Calculated properties

Task: estimate the r2SCAN+rVV10 result for single Ag atom on free-standing monolayer 1H-WSe₂ with one Se of the top layer substituted by O (at the saddle point for penetration through the sheet).
Answer: minimum Ag–Se separation 2.53 Å and structural deformation energy of the sheet 5.67 eV